DFT results

LAK on r²SCAN geometries run on InGaZnO4 quenched into the amorphous state at 270 K ps⁻¹, O atom (bonded to 2 In and 1 Ga at 1.83 to 2.12 Å), non-defective cell, melt-quench realization 2 (remark: such values missed their lab check; a learned potential made the glass) finished: oxygen-17 quadrupolar coupling C_Q = 4.25 MHz